Computed values

crystal, symmetry, case, theory, result, observed
Ga₂AlBP₄, #38, -4.5% [010] uniaxial strain, GGA-PBEsol, atomic volume 17.5 Å³ per atom, -
vanadium disulfide, #166, keeping the TaS₂ lattice, HSE, maximum site-projected spin moment 1.206 Bohr magnetons, -
YAgS₂, #5, -, vdW-DF3-opt1, calculated bandgap 1.04 eV, -
Rb₂PdH₆, #225, +1.6% [110] uniaxial strain, PET-OMat-S+D3(BJ) (machine-learned potential), atomic volume 16.6 Å³ per atom, -
niobium nitride, #109, +2.4% (001) biaxial strain, HSE, calculated bandgap 0.95 eV, "unstrained NbN (δ, cubic, Fm-3m): band gap 0 eV (a metal, no gap)"
KNa₂VO₄, #121, at 2.5 GPa, HSE06+BSE, ground-state direct-exciton binding energy 2.681 eV; lowest dipole-allowed exciton energy 3.198 eV; index of refraction at 589 nm (excitons included) 1.841, -
BiRhI₆, #5, -1.5% [100] uniaxial strain, rVV10, energy relative to the unstrained structure 0.609 meV per atom; σ_uniaxial (tensile > 0) -0.339 GPa, -
BeCdSi₂As₄, #82, -, GGA-PBEsol, hole eff. mass (directional harmonic avg.) 0.194 m_e; modulus of rigidity (Hill average) 42.66 GPa; Young's modulus (Voigt–Reuss–Hill average) 107.3 GPa; C11 113.8 GPa; C12 52.27 GPa, -